Simulation summary

| Crystal | Symmetry | Theory | Formation enthalpy [eV per atom] |
|---|---|---|---|
| Ta2NiSi2 | P4/mbm | TM | -0.57 |